DFT (r2SCAN) run on MnH₆C₂P₂O₆ [P-1, #2] (remark: the magnetic order is undecided) finished: net magnetic moment = 0.3 μB/atom
hybrid DFT (HSE06) run on Mg₆ZrO₈ [Fm-3m, #225] finished: net magnetic moment = 0.0 μB/atom